{"formula": "4H-silicon carbide", "case": "Au interstitial, 4H polytype, charge 0, spin 1/2, about C1 symmetry, nucleus: Si with 2 C at 1.79 to 1.83 Å, 1 Au at 2.15 Å and 2 Si at 2.45 to 2.49 Å, with the most spin", "xc": "DD-PBE0 on HSE06 geometries", "remark": "this charge is never the stable one; the isotropic part lacks core polarization", "A_iso(²⁹Si) [MHz]": -404, "anisotropic ²⁹Si hyperfine constant b (A∥ = a + 2b) [MHz]": -48.0}
{"formula": "Si (silicon)", "case": "S substitutional complexed with an Au substitutional, charge +1, spin 1, about C3v symmetry, nucleus: Si with 4 Si at 2.33 to 2.36 Å, 3.81 Å from the atom with the most spin, mean of 3 alike", "xc": "DD-PBE0 on HSE06 geometries", "remark": "the ground state is unsure; the isotropic part lacks core polarization", "A_iso(²⁹Si) [MHz]": 2.77, "anisotropic ²⁹Si hyperfine constant b (A∥ = a + 2b) [MHz]": -0.47}